First-principles data

a-InGaZnO4 (cooling rate 270 K/ps), O atom (bonded to 3 In; 3.78 Å from the defect) at an O vacancy (charge 0; the missing O was bonded to 2 In and 1 Ga; nearest metals Ga at 1.7 Å, In at 2.0 Å, In at 2.5 Å, Zn at 2.9 Å and In at 3.0 Å) by LAK on r²SCAN geometries (remark: such values missed their lab check; a learned potential made the glass) → quadrupole coupling C_Q of ¹⁷O 4.26 MHz